First-principles data

ordered SrHf0.5Ti0.5O3 (P4/mmm) by GGA-PBE => formation energy -3.3 eV/atom
KBiHf2O6 (I-42m) by r²SCAN => formation energy -2.8 eV/atom
Sn2GeGa5 (P3m1) by PET-MAD-S 1.6 (machine-learned potential) => formation energy 0.1 eV/atom
Gd3AlB (Pm-3m) by PET-OMat-S (machine-learned potential) => formation energy -0.1 eV/atom